Computed values

- bare tetragonal SrTiO3(001), TiO2-ended, etch step *TiF + HF(g) → *TiF-F + H (on 1 O) (HF splitting its H-F bond; once the site has reacted with 1 HF), 1.21 nm² cell: r2SCAN+rVV10 (remark: not checked against measurements) adsorption energy before reaction (negative if bound) -1.03 eV
- bare monoclinic HfO2(-111), ordered monolayer of the carboxylic acid C5H10O2 (R-COOH → RCOO* + H*, R = butyl, H* on a surface anion): BEEF-vdW on rev-vdW-DF2 geometries (remark: this kind of calculation missed its lab check) packing density with the lowest energy per molecule (out of 2.29 and 4.58) 2.29 molecules/nm²
- single In adatom on uncoated MgO(100), prior to any reaction with the substrate: HSE06+D3(BJ)//r2SCAN+rVV10 (remark: the same calculation in r2SCAN+rVV10 missed its lab check) binding energy against the free atom (positive if bound) 0.93 eV
- As on S's site in free-standing monolayer 1T-SnS2: r2SCAN+rVV10 (remark: such values missed their lab check) transition level above valence band (+1/-1) 0.93 eV, transition level below conduction band (+1/-1) 1.02 eV, transition level relative to the vacuum level (+1/-1) -6.18 eV